Simulation summary

WC predicts that MgPtZnIn in F-43m has a density of states N(E) averaged over approximately E_F ± 0.2 eV of 0.299 states/eV per atom and a mean Fermi speed of 10.83 10⁵ m/s.
BEEF-vdW predicts that ordered Mg0.875Zn0.125 in P-6m2 (remark: doubtful: the k-mesh, or the interpolation on it, may be too coarse) has a density of states N(E) averaged over approximately E_F ± 0.2 eV of 0.326 states/eV per atom.
r²SCAN predicts that CaRh3InGe in P-6m2 (remark: doubtful) has a density of states N(E) averaged over approximately E_F ± 0.2 eV of 0.630 states/eV per atom.
HISS gives TiSn2 in I4/mmm a density of states N(E) averaged over approximately E_F ± 0.2 eV of 0.796 states/eV per atom and a mean Fermi speed of 5.280 10⁵ m/s.
r²SCAN predicts that Ag2Cu3Al2 in C2/m (-2% uniaxial strain along [001]) has a density of states N(E) averaged over approximately E_F ± 0.2 eV of 0.253 states/eV per atom, an energy relative to the unstrained structure of 0.430 meV atom⁻¹ and a stress along the uniaxial loading direction (positive for tension) of -0.206 GPa.
PBEsol predicts that TiFeCoSi in F-43m (-0.75% biaxial strain in the (001) plane) has a density of states N(E) averaged over approximately E_F ± 0.2 eV of 0.502 states/eV per atom, a mean Fermi speed of 2.158 10⁵ m/s, a spin polarisation of the electronic states near the Fermi level of 93.07 %, a highest spin magnetic moment among all atomic sites of 0.581 Bohr magnetons, an energy relative to the unstrained structure of 1.210 meV atom⁻¹ and an avg. in-plane stress (+ = tension) of -2.219 GPa.
HSE06 gives PdAuCuSn2 in P3m1 a density of states N(E) averaged over approximately E_F ± 0.2 eV of 0.268 states/eV per atom.
HSE06 predicts that In3GaN3Sb in Pmm2 has a density of states N(E) averaged over approximately E_F ± 0.2 eV of 0.112 states/eV per atom, a VRH shear modulus G of 34.91 GPa, a modulus of elasticity (Hill average) of 93.41 GPa, a Poisson's ratio (Voigt–Reuss–Hill average) of 0.338, a polycrystalline longitudinal elastic wave velocity v_l of 4.582 km s⁻¹ and a polycrystalline transverse sound velocity of 2.266 km s⁻¹.
HSE12+SOC gives CaAgGa2Si in Imm2 a density of states N(E) averaged over approximately E_F ± 0.2 eV of 0.165 states/eV per atom.
PBEsol predicts that Zr2As in P4/nmm has a density of states N(E) averaged over approximately E_F ± 0.2 eV of 0.589 states/eV per atom.
WC gives damiaoite (PtIn2) a density of states N(E) averaged over approximately E_F ± 0.2 eV of 0.379 states/eV per atom and a mean Fermi speed of 11.42 10⁵ m/s.
PBEsol predicts that Zr2InN in P63/mmc (-1.5% biaxial strain in the (0001) plane) has a density of states N(E) averaged over approximately E_F ± 0.2 eV of 0.375 states/eV per atom, an energy relative to the unstrained structure of 6.145 meV atom⁻¹ and an avg. in-plane stress (+ = tension) of -4.191 GPa.